Simulation summary

[PET-OMat-S (machine-learned potential)] WGeSi (Cm): lowest optical-branch frequency at the BZ center (negative for an imaginary mode) = 111.0 1/cm